First-principles data

Al segregated at the Σ5 (310)[001] symmetric tilt grain boundary in bcc Mo, on the Mo site under the strongest compression, 1 solute/0.78 nm²
functional: r²SCAN
remark: this method missed its lab check
energy of the segregated solute minus that of the solute on a substitutional site in bulk Mo: 0.13 eV